Calculations on a C atom (bonded to H, 2 C and Pt; one of 3 alike) of intact adsorbed Pt(MeCp)Me3 on OH-terminated m-ZrO₂(1̄11) (4.5 bridging OH nm⁻²) (adsorbed at an areal density of 0.75/nm²) with r2SCAN+rVV10 yield a r(C-H) of 1.08 angstrom, a shortest C–C bond of 1.41 angstrom, an upper end of the C–C bond-length range of 1.44 angstrom, a r(C-Pt) of 2.33 angstrom and a z − z(top heavy atom of the adsorbate-free surface) of 1.7 angstrom. Calculations on subsurface interstitial H under the Rh(100) surface (the most weakly bound atom of an adsorbed layer of 15.5 H atoms/nm² (9 per cell), with the others left on the surface, most stable site 2.15 to 4.3 Å deep) with BEEF-vdW on rescaled rev-vdW-DF2 geometries (remark: the same calculation in rev-vdW-DF2 missed its lab check on pure metals) yield an energy relative to adsorbed H of 0.46 eV. Calculations on the (Al_B + Be_B) complex in h-boron nitride (at the measured lattice, charge -1, atom: Be with 3 N at 1.55 to 1.62 Å, part of the defect) with PBEsol ΔSCF on r2SCAN geometries (remark: such values missed their lab check, which had only other elements) yield a Be 1s XPS chemical shift vs. Be on the B site (q = -1) of 1.01 eV. With ωB97X-D3(BJ), we obtain for the pre-reaction complex of the gas-phase ligand exchange MoO₂Cl₂ + In(CH₃)₃ → MoO₂(CH₃)Cl + In(CH₃)₂Cl (in the singlet electronic state) a Mo–Cl distance (bond broken in the reaction) of 2.23 angstrom, a Mayer bond order of the Mo–Cl bond broken in the reaction of 1.04, an In–C distance (bond broken in the reaction) of 2.17 angstrom, a Mayer bond order of the In–C bond broken in the reaction of 1.01, a distance between the Mo and C atoms that become bonded in the reaction of 3.65 angstrom and a Mayer bond index of the Mo-C bond that the reaction creates of 0.04. Calculations on Ga-site-doped GaP (F-43m) with 3.9×10²⁰ Mg atoms per cm³ (1.56% of that sublattice) (neutral dopants on a regular lattice, r2SCAN cell of the dopant-free crystal, SOC off) with LAK on r2SCAN geometries (remark: not checked against measurements) yield a band velocity at the Fermi surface normalized to the undoped band's (corrected for the dopant array's band folding) of 0.94, an unfolded spectral weight at the Fermi level of 92 %, a Mg character of the band at the Fermi surface of 0.5 % and a site-projected band weight at the Fermi surface (replaced atom, before doping) of 0.4 %. Calculations on an O atom (in a molecule with no bond to the surface; bonded to H and C; donating an H bond to O) of intact adsorbed EtCOOH on (2×1)-reconstructed Si(100) surface with one Si–OH and one Si–H per dimer, all Si–OH on the same side of the row (adsorbed at an areal density of 0.85/nm²) with r2SCAN ΔSCF on r2SCAN+rVV10 geometries (remark: not checked against measurements; the surface is metastable, as it has a lower form; at best metastable, as a reacted form is lower) yield a core-level O 1s binding-energy shift (relative to O bonded to H and C in gaseous EtCOOH) of -1.94 eV, an initial-state part of the O 1s shift (relative to O bonded to H and C in gaseous EtCOOH) of -0.18 eV and a final-state (screening) part of the O 1s shift (relative to O bonded to H and C in gaseous EtCOOH) of -1.76 eV. Calculations on W on Zn's site in MgZn7Se8 (F-43m) (an ordered alloy, on the 4b site with 4 Se neighbours at a mean 2.47 Å) with DD-RSH-CAM yield a nearest-neighbour W–Se distance, charge state -1 of 2.54 angstrom and a W off-site displacement, q = -1 of 0.15 angstrom. With LDA on r2SCAN+rVV10 geometries, we obtain for a shorted metal-ferroelectric-metal structure of Pca2_1 Hf₀.₅Zr₀.₅O₂(001) with Mo(110) as top and bottom electrodes (8-cation-layer monodomain film, cation-ordered, biaxially strained by -1%, sharp interfaces, bcc Mo electrodes strained to the film lattice, P referenced to cubic fluorite) (remark: the same calculation in r2SCAN+rVV10 missed its lab check; includes any change in the interface's bonding) an electron barrier with polarization pointing away from the electrode minus that with it pointing toward the electrode of -0.18 eV. With r²SCAN, we obtain for an Irᵢ center in hexagonal pentatitanium trisilicide (Ti₅Si₃) (No. 193) a local magnetic moment on Ir of 0 μB, a V_rel of 17.7 Å^3, a minimum Ir-Ti distance of 2.27 angstrom and a minimum Ir-Si distance of 2.90 angstrom. Calculations on the metal atom (of those within 4 Å) whose 1s level changes most at interstitial H (charge +1) in amorphous oxide of In and Zn in the atomic ratio 1:1 with r²SCAN (remark: such values missed their lab check, which had only other elements; a learned potential made the glass; some sites include a lasting rearrangement of the glass) yield an average magnitude of C_Q = e²qQ/h for ¹¹⁵In over 14 sites where the species is In of 205 MHz, a smallest absolute ¹¹⁵In quadrupole coupling constant C_Q among 14 sites where the atom is In of 55 MHz, a magnitude of the ¹¹⁵In NQCC C_Q, highest of 14 In-occupied sites of 323 MHz, a 1σ scatter of absolute ¹¹⁵In C_Q values over 14 sites occupied by In of 83 MHz, an average absolute ¹¹⁵In quadrupole coupling constant C_Q for the 5 sites where In is bonded to 5 O of 244 MHz and an average absolute ¹¹⁵In quadrupole coupling constant C_Q for the 8 sites where In is bonded to 6 O of 174 MHz. With r2SCAN-D4//ωB97X-D3(BJ), we obtain for the gas-phase dissociation Ga(OH)(Me-amd)2 → Ga(Me-amd)2 + OH (Me-amd: N,N'-dimethylacetamidinato) (remark: not checked against measurements) a bond dissociation energy at 0 K of 4.43 eV. With r²SCAN, we obtain for Rh migration by the vacancy mechanism in NbC (Fm-3m) (on Nb's site, paired with a vacancy of Nb) (remark: this method missed its lab check) an activation energy of diffusion at a fixed vacancy concentration of 4.05 eV. Calculations on the reaction Sn-O-H* + ZrCl4 → Sn-O-ZrCl3* + HCl (next cycle's ligand exchange; following O-H* + SnCl4 → O-SnCl3* + HCl and then O-SnCl3* + H2O → O-SnCl2(OH)* + HCl and then O-SnCl2(OH)* + H2O → O-SnCl(OH)2* + HCl and then O-SnCl(OH)2* + H2O → O-Sn(OH)3* + HCl; the grafted Sn is bonded to one O and one OH of the surface) on hydroxylated α-cristobalite SiO₂(101) (single silanols, 4.9 OH/nm²) (1.63 nm² surface cell) with r2SCAN+rVV10 (remark: the starting surface has a lower form) yield an E_HOMO − E_vac of the slab after the reaction step with any gaseous product removed of -8.15 eV, an energy of the slab's lowest unoccupied state relative to the vacuum level after reaction and removal of any gas-phase product of -3.69 eV and a difference in surface-normal dipole per cell, reacted surface without any gaseous product minus the step's starting surface (positive towards the vacuum) of -0.68 e Å. With r2SCAN+rVV10 with PBEsol's Born charges and ε∞, we obtain for a (111) superlattice of perovskite SrZrO3 and BaZrO3 (3 and 1 cation planes in turn, stress-free, space group P21, pseudocubic axes a ≤ b ≤ c, single domain at 0 K and fixed strain) (remark: not checked against measurements; the cell is polar, so this may be a frozen ferroelectric's response) a lowest eigenvalue of ε(0) of 32.8, a middle eigenvalue of the static dielectric tensor of 37.6 and a maximum static dielectric eigenvalue ε_max of 40.0. With HSE06//r2SCAN+rVV10, we obtain for the reaction 1/2 Br2(g) → Br(surface) on initially bare GaAs(110), after adsorbing 4.4 Br per nm² (1.35 nm² cell) (remark: r2SCAN+rVV10 missed its lab check on metals; a rebuilt layer, which a real surface needn't reach) a mean ΔE_rxn from zero up to this coverage of -1.42 eV and an average ΔE of reaction over the coverage range from 3.0 per nm² to the present coverage of -1.28 eV. With r²SCAN, we obtain for N on O's site in amorphous In-Ga oxide (In:Ga = 1:5) (mean over sites) (remark: a learned potential made the glass; not checked against measurements, and a related check on crystals missed) a ΔE for filling V_O with ½N₂ (q = 0 → -1, E_F = E_CBM, negative if favorable) of -0.45 eV. With ωB97M-V/SMD//B3LYP-D4, we obtain for the H₃PO₄-assisted hydrolysis of the Si–Si bond in the silicon cluster model SiHF₂-SiH₃ in aqueous solution (3 extra explicit H2O, [etchant] = 1 M, associative pathway) (remark: this method missed its lab check) a Gibbs energy change ΔG for forming the prereaction complex from the separated reactants at 25 °C of 14.7 kJ/mol, a Gibbs free energy of the first transition state (Si-O bond formation and H transfer) relative to the separated reactants at 25 °C of 47.6 kJ/mol, a Gibbs free energy of the intermediate (adduct) relative to the separated reactants at 25 °C of 34.3 kJ/mol, a G_rel(TS2) for Si-Si scission and H transfer (T = 25 °C, isolated reactants = 0) of 101.0 kJ/mol and a relative Gibbs energy of the post-reaction complex (25 °C, separated reactants as zero) of -102.6 kJ/mol. Calculations on the gas-phase dissociative ionization e⁻ + Co(acac)(C4H6) → Co(C4H6) + acac⁺ (rearranged) + 2 e⁻ (acac: acetylacetonato, ligand: butadiene) with PBE0-D3(BJ)//ωB97X-D3(BJ) (remark: not checked against measurements; a ground state's spin is unsure) yield a 0 K thermochemical threshold energy of 12.64 eV. Calculations on the (V_O + Hᵢ) complex in polar orthorhombic hafnia (No. 29) (charge -1, at a 4-fold site of O, C1 symmetry, local vibrational mode: the 3rd highest of 3) with PBEsol at r2SCAN's lattice yield a harm. freq. of 961 cm-1. With LAK on r2SCAN geometries, we obtain for a Ga atom (bonded to 4 O; 3.27 Å from the defect) at an O vacancy (charge 0; the missing O was bonded to 3 Ga; nearest metals Ga at 1.4 Å, Ga at 1.5 Å, Ga at 2.3 Å, Ga at 3.3 Å and Ga at 3.3 Å) in Ga₂O₃ in the amorphous state (remark: such values missed their lab check; a learned potential made the glass; the sign means little, as η is near 1) a gallium-71 quadrupolar coupling C_Q of -18.6 MHz. With ωB97M-V//r2SCAN+rVV10, we obtain for the ligand transfer F* + SiCl(CH3)3 → Cl* + SiF(CH3)3, which hands Cl to a top Ga atom (originally bonded to 5 F) on (011̄2) GaF₃ at the fivefold site (surface unit cell of 2.01 nm²) (remark: not checked against measurements) a lowest bound-state energy found, referenced to the separated reactants of -2.20 eV. Calculations on the gas-phase dissociative ionization e⁻ + VCl3(OtBu) → VCl2(OtBu) + Cl⁺ + 2 e⁻ with PBE0-D3(BJ)//ωB97X-D3(BJ) (remark: not checked against measurements) yield a 0 K thermochemical threshold energy of 16.09 eV. Calculations on a Cl atom (bonded to Mo) of intact adsorbed MoO2Cl2 on bare Si0.5Ge0.5(100), with buckled dimers (p(2×2)) (coverage 0.82 per nm²) with r2SCAN ΔSCF on r2SCAN+rVV10 geometries (remark: not checked against measurements; one random arrangement of the alloy; at best metastable, as a reacted form is lower) yield a Cl 2p3/2 binding-energy shift excluding final-state relaxation, relative to Cl bound to Mo in gaseous MoO₂Cl₂ of -0.76 eV. With r²SCAN, we obtain for an O atom (bonded to 3 In and 1 Ga; 3.60 Å from the defect) at an O vacancy holding one H (charge +1; as H on metal; the missing O was bonded to 2 Ga and 1 Zn; nearest metals Ga at 1.8 Å, Zn at 1.9 Å, Ga at 2.8 Å, Ga at 3.2 Å and In at 3.5 Å) in amorphous 10:1:1 indium-gallium-zinc oxide (remark: such values missed their lab check; a learned potential made the glass) a C_Q(¹⁷O) of -2.55 MHz and an asymmetry η_Q of the quadrupole coupling tensor of 0.76. Calculations on a Zn atom (bonded to 4 O at 1.90 to 2.05 Å) in amorphous In-Ga-Zn oxide (In:Ga:Zn = 1:1:4) (defect-free, quenched sample 6) with r²SCAN (remark: such values missed their lab check; a learned potential made the glass) yield a ⁶⁷Zn quadrupolar coupling constant C_Q of -24.0 MHz and an asymmetry η_Q of the quadrupole coupling tensor of 0.36. Calculations on cleavage fracture on a (111) plane decorated with Sn_Si substitutional defects in cubic cobalt disilicide (CoSi₂) (No. 225) (fluorite (C1) structure, 2.05 Sn atoms/nm², i.e. 1 per 4 primitive cells of the cleavage plane, no net charge in the cell, fracture between atomic planes separated by 1.53 Å, both surfaces terminated by Si) with r2SCAN+rVV10 on r2SCAN geometries (remark: not checked against measurements) yield a segregation energy per Sn atom from the bulk to the relaxed fracture surface (negative for an embrittler) of -1.81 eV, a relative change in relaxed work of separation with respect to the pure crystal of -15.4 % and a relaxed W_sep (total for the two surfaces) of 3.25 J m⁻². Calculations on the aqueous cleavage of the Si-O bond of Si(CH₂OH)(OH)₂-OSiH₃ (a cluster model of a low-k film or a silane's monolayer) by water (helped by H₃PO₄) (3 extra explicit H2O, [etchant] = 1 M, associative pathway) with LC-ωPBE-D3(BJ)/SMD//B3LYP-D4 (remark: this method missed its lab check) yield an overall free-energy barrier ΔG‡ (25 °C, largest climb from the reactants or any earlier minimum) of 70.0 kJ/mol and a per-bond log10 TST rate (rate in s⁻¹) for 1 M etchant at T = 25 °C of 0.5. Calculations on rhodium replacing one host atom in the outermost plane of the palladium (111) surface with r2SCAN+rVV10 on rescaled rev-vdW-DF2 geometries (remark: the same calculation in rev-vdW-DF2 missed its lab check on pure metals) yield a Rh_Pd defect formation energy with chemical potentials from solid Rh and solid Pd of 0.62 eV and an energy of the impurity at this site relative to the same kind of site 4.5 Å deep (negative means more stable here) of 0.33 eV. With r2SCAN ΔSCF on HSE06 geometries, we obtain for a Si atom (bonded to 3 O at 1.61 to 1.66 Å and 1 Ga at 2.52 Å; 2.1 Å from the defect's centre; 1.1 Å into the amorphous SiO2 from the interface) at an N vacancy (charge -1; 0.6 Å into the GaN from the interface) in a stack of SiO₂-on-GaN heterostructure with (11̄00) substrate orientation (remark: atoms' shifts narrowly missed their lab check; one small model of the interface; the frozen core made Si's shifts 12% too large in test molecules) a Si 2p BE shift vs. the same atom without the defect of -1.63 eV. With HSE, we obtain for the (Al_Ge + V_O) complex in hexagonal germania (energetically preferred configuration in each charge state) (remark: not checked against measurements) a defect relaxation volume for q = 0 of 3.3 Å^3. Calculations on solid C12H37B2N5Si2 (SMILES CN(C)B(N[Si](C)(C)C)N(B(N(C)C)N(C)C)[Si](C)(C)C) (molecular crystal, sp. gr. P21/c, Z(primitive) = 4) with rev-vdW-DF2 yield a volumetric mass density of 1.079 g cm⁻³, a unique-axis cell parameter of 11.670 angstrom and a lowest zone-centre optical phonon wavenumber of 26 cm-1. Calculations on Ta on Ga's site in zinc-blende GaP (F-43m) (charge 0, spin 1, about Td symmetry, nucleus: P with 3 Ga at 2.37 Å and 1 Ta at 2.42 Å, 2.42 Å from the atom with the most spin, mean of 4 alike) with DD-PBE0 on HSE06 geometries yield a Voronoi spin population of the atom of 0.051 electrons.